DFT results

| crystal | space group | case | theory | result | experiment |
|---|---|---|---|---|---|
| Cd4SSe2Te | No. 25 | -2% axial strain in the [010] direction | DFT-PBEsol | lattice parameter along the a axis 4.341 angstrom; b lattice parameter 4.257 angstrom; c-axis lattice parameter 12.36 angstrom; mass density 5.577 g/cm3; mean NN distance 2.622 angstrom; d_min(Se–first shell) 2.632 angstrom | - |
| I2Li4PbSe2 | No. 123 | - | DFT-PBEsol | elastic tensor component C13 17.24 GPa; elastic tensor component C33 35.74 GPa; elastic tensor component C44 8.37 GPa; νH 0.311; polycrystalline longitudinal elastic wave velocity vl 3.031 km s⁻¹; S-wave velocity of the polycrystalline material 1.586 km s⁻¹ | - |
| Se2Te2VW | No. 156 | constrained to the WMoSe2Te2 lattice | rev-vdW-DF2 | net magnetic moment μ 0.14 μ_B/atom | - |
| Al2P7Sc5 | No. 12 | - | DFT-PBEsol | V/N 17.6 A^3/atom | - |
| ZrTiV4Si12 | P2 | - | DFT-r2SCAN | near-Fermi-level density of states (DOS, window half-width ≈ 0.4 eV) 0.335 states/eV per atom | - |
| AlRe2V | No. 216 | -1.5% axial strain in the [001] direction | DFT-PBE | DOS(EF) 0.917 states/eV per atom; mean Fermi speed 3.764 10⁵ m/s | - |
| 4H-C | - | - | SCC-DFTB (tight binding) | elastic tensor component C33 1438 GPa; elastic tensor component C44 513.6 GPa; νH 0.106; hardness (Vickers, empirical estimate) 85.75 GPa; polycrystalline longitudinal elastic wave velocity vl 19.08 km s⁻¹; S-wave velocity of the polycrystalline material 12.67 km s⁻¹ | C (diamond, Fd-3m): Poisson's ratio 0.07 (indenter), microindentation hardness 8000 kgf/mm² (50 g load), longitudinal speed of sound 18 km/s (293 K), transverse speed of sound 12300 m/s |
| O2Ti(B) | No. 12 | (001) in-plane biaxial strain of +0.8% | DFT-PBE | strain energy 1.514 meV atom⁻¹; average in-plane stress (tensile positive) 2.575 GPa | - |